DFT results

formula & symmetry & case & method & remark & result \\
\hline
gaseous TaI4⁻ & - & triplet, anion of: tantalum tetraiodide & B2GP-PLYP-D3(BJ)//ωB97X-D3(BJ) & the singlet is spin-contaminated, so the true gap is probably about twice this & singlet–triplet electronic energy gap (E$_S$ − E$_T$) 0.30 eV \\
a 5-atom Au cluster on bare WC(0001), ending in W & - & lowest flat-lying form & r2SCAN+rVV10 & - & minimum intra-cluster Au-Au bond length 2.85 angstrom; nearest-neighbor distance to a surface W atom 2.68 angstrom; sum of the Bader charges of the cluster atoms -2.51 e; net spin magnetisation of the cluster by Hirshfeld partitioning 0.0 μB; E$_{adh}$ (vs. isolated cluster at its as-adsorbed geometry, positive if bound) 12.64 eV \\
free-standing Hf$_{0.5}$Zr$_{0.5}$O$_2$ slab (parent phase: polar orthorhombic Pca21, orientation: (011), cation layers: 8) & - & c as the polar axis, Hf layers alternating with Zr layers, each surface carrying 1 adsorbed HF per 37 Å² & r2SCAN on r2SCAN+rVV10 geometries & not checked against measurements; includes the effect of the field from its faces' net charge; it may have no barrier to the lower form; rough, as the bare film leaves this phase; only metastable & average adsorption energy E$_{ads}$ per HF molecule, referenced to the clean slab (negative if favourable) -1.661 eV \\
LaPdPb & P-62m & r2SCAN structure & HSE06 + Boltzmann transport with a constant mean free path & the same calculation in r2SCAN missed its lab check; so anisotropic that a polycrystal's value can lie far from the mean & 1/(e·abs(mean R$_H$)) at 295 K 2.19 ×10²² cm⁻³; 295 K Hall mobility per nm of MFP 0.704 cm²/(V s) \\
WSi$_2$ & I4/mmm, tetragonal & self-supporting film (orientation (110), thickness 0.68 nm), thickness: 3 atomic layers, top-side adsorbate: ordered N at 5.6 atoms/nm², temperature: 300 K, transport direction: [1$\bar{1}$0] & PBEsol on rescaled r2SCAN geometries & not checked against measurements & ballistic conductance per unit width at E − E$_F$ = -0.2 eV 5.02 G₀/nm; ballistic conductance per unit width at E − E$_F$ = -0.1 eV 5.38 G₀/nm; ballistic conductance per unit width at E − E$_F$ = +0.1 eV 5.78 G₀/nm; ballistic conductance per unit width at E − E$_F$ = +0.2 eV 5.06 G₀/nm \\
HBr adsorbed at the bare (110) facet of In$_{0.5}$Ga$_{0.5}$As & - & coverage 0.69 per nm², reacted: split into Br (on In) and H (on As), 1 Br-H bond opened & rev-vdW-DF2//r2SCAN+rVV10 & the same calculation in r2SCAN+rVV10 missed its lab check; the alloy is an ordered stand-in; other products may be lower & adsorption energy with surface reaction, referenced to the gas-phase molecule (exothermic negative) -1.17 eV \\
diamond cubic Si & - & substitutional scandium dopant ($\mathrm{Sc_{Si}}$), charge +1, atom: Si with 3 Si at 2.32 to 2.46 Å and 1 Sc at 2.57 Å, 2.5 Å from the defect & PBEsol ΔSCF on r2SCAN geometries & such values missed their lab check; one k-point can split like atoms by about 0.3 eV; the frozen core may make Si's shifts 10 to 20% too large & Si 2p core-level shift relative to the perfect crystal -0.36 eV \\
gaseous Sn(SiMe3)Cl3 & - & name: trichloro(trimethylsilyl)tin & PBE0-D3(BJ)//ωB97X-D3(BJ) & not checked against measurements & IP_vert 9.57 eV; adiabatic ionisation potential (AIP) 8.90 eV; adiabatic electron affinity 1.61 eV; anion vertical electron detachment energy (VEDE) 3.12 eV \\
Ge-I & - & interstitial vanadium, minimum-energy geometry along the jump path & DFT-r2SCAN & this method missed its lab check & ΔV$_{rel}$ (q = +1, E$_F$ = E$_V$) 12.4 Å3; V$_{rel}$ (q = +1, E$_F$ = CBM) 19.9 Å3 \\
MoP & P$\bar{6}$m2, hexagonal & r²SCAN geometry & DFT-PBEsol & - & average Fermi velocity 6.72 ×10⁵ m/s \\
process e⁻ + NbF$_5$(AsH$_3$) → NbF$_4$(AsH$_3$)⁻ + F (DEA, gas phase, product anion as loosely associated fragments) & - & - & r2SCAN-D4//ωB97X-D3(BJ) & not checked against measurements; a ground state's spin is unsure & 0 K thermochemical threshold energy 4.37 eV \\
amorphous In-Ga-Zn oxide (In:Ga:Zn = 1:3:2) & - & O atom (of those within 4 Å) whose 1s level changes most at interstitial H (charge -1) & DFT-r2SCAN & such values missed their lab check; a learned potential made the glass; some sites aren't minima in HSE06; some sites include a lasting rearrangement of the glass; most sites probably have a lower form & mean absolute ¹⁷O NQCC (C_Q) of 20 oxygen sites 4.16 MHz; unsigned ¹⁷O QCC (C_Q), min. over 20 sites 1.78 MHz; maximum magnitude of the ¹⁷O quadrupolar coupling constant C_Q over 20 sites 6.44 MHz; standard deviation (1σ) of the magnitude of the ¹⁷O quadrupolar coupling constant C_Q over 20 sites 1.38 MHz; ¹⁷O C_Q magnitude (mean of the 7 sites with 2 Ga and 1 Zn neighbors) 5.36 MHz; size of the quadrupole coupling C_Q of ¹⁷O (mean over the 4 sites where it's bonded to 1 In, 1 Ga and 1 Zn) 4.36 MHz \\
amorphous SiO$_2$ with 4.1×10¹⁴ OH/cm² & - & reaction [C4H9O3P]H* + MoF6 → [C4H9O3P]MoF5* + HF at a full inhibitor layer of butylphosphonic acid (bound by BuPO3H2 + OH* → PC4H10O3* + H2O; 3.4 per nm²), less one molecule per cell,, 1.45 nm² surface unit cell & HSE06-D3(BJ)//r2SCAN+rVV10 & not checked against measurements; a higher saddle may lie on the way; from a constrained structure, not a true saddle; one patch of a glass that a learned potential made; the products lie above the transition state; the slab has a lower form; the top may be a constrained point on the way into the layer & TS energy relative to separated reactants -0.02 eV \\
magnesium-doped wurtzite ZnO (16.7% of cation sites) & - & zero stress, single Zn$_{40}$Mg$_8$O$_{48}$ SQS, lowest-energy unconstrained switching path found, 48 f.u. reversed & r2SCAN+rVV10 & - & saddle-point volume per cation site 23.91 Å3; saddle-point c/a ratio 1.600; calculated bandgap (at the transition state) 1.63 eV \\
the reaction CH3CH* → CH2CH* + H* on Si-terminated C49-TiSi2(021) (axes a < c < b) & - & - & rev-vdW-DF2 & - & breaking C-H bond distance at the TS 1.61 angstrom; ν‡ (magnitude of the imaginary frequency, fixed slab) 514 cm⁻¹; net atomic Bader charges summed over the adsorbate in the transition state -1.27 e; ZPE correction to the forward barrier -0.13 eV \\
isolated Na⁰–Si⁰ atom pair & - & lowest state found, V(r)/(Z_1Z_2e²/4πε_0r) & scalar-relativistic r2SCAN & not checked against measurements & interatomic screening function at 0.8 Å separation 0.0341; interatomic screening function at 0.9 Å separation 0.0238; interatomic screening function at 1 Å separation 0.0171; interatomic screening function at 1.1 Å separation 0.0128; interatomic screening function at 1.2 Å separation 0.00980; interatomic screening function at 1.3 Å separation 0.00766 \\